Calculated properties

Al2GaN4Sc (No. 65) / TASK / electron effective mass 0.56 m_e
As3B2Ga2N (No. 8) / r²SCAN-L (remark: doubtful: it includes the strain energy of another functional's geometry) / formation energy 0.08 eV/atom
Co2Cu2MnPt (No. 123) / PBEsol / volume 12.0 Å³/atom
GaNbRu3Ti (No. 38), ε_[001] = +3%, uniaxial / PBEsol / density of states within about 0.2 eV of the Fermi level 0.206 states/eV per atom / energy relative to the unstrained cell 10.53 meV/atom / uniaxial stress, positive in tension 7.826 GPa